Calculations on strontium acetylide (C2/m, No. 12) with MS2 yield a calculated electronic band gap of 2.96 eV.
With r2SCAN meta-GGA, we obtain for the hafnium tantalum nitride HfTaN₂ (P3̄m1, No. 164) a calculated electronic band gap of 0.00 eV.
With vdW-DF-cx, we obtain for the lanthanum gallium oxide La₃GaO (P4/mmm, No. 123) a calculated electronic band gap of 0.00 eV.
Calculations on MoNb₄CN₄ (P3m1, No. 156) with LDA+SOC yield a calculated electronic band gap of 0.00 eV.
With HSE06 hybrid DFT, we obtain for Ga2PSb (Cm) (on the lattice of Ga2AsSb) a calculated electronic band gap of 0.70 eV.
With HSE06 hybrid DFT, we obtain for intermetallic ErPtBi (F4̄3m, No. 216) (+1% isotropic strain within the (001) plane) a calculated electronic band gap of 0.00 eV.
With r2SCAN meta-GGA, we obtain for ordered Mg₀.₅Hg₀.₅PbAs₁.₅P₀.₅ (P1, No. 1) (using the MgHgSn₂As₃P cell parameters) a calculated electronic band gap of 0.00 eV.
With evGW0@r2SCAN, we obtain for caesium lead bromide (R3̄c, No. 167) ((0001)-plane biaxial strain: +3%, cell clamped out of plane) a calculated electronic band gap of 3.46 eV.